First-principles data

Te substituting for S (next to 2 Cu and 2 Ge) in Cu2GeS3 (Imm2) (1 in 15) was studied in AM05, where its density of states within about 0.4 eV of the Fermi level equals 0.124 states/eV per atom.
GaPd3Ca2 (R-3m) was studied in HISS, where its density of states within about 0.4 eV of the Fermi level equals 0.315 states/eV per atom.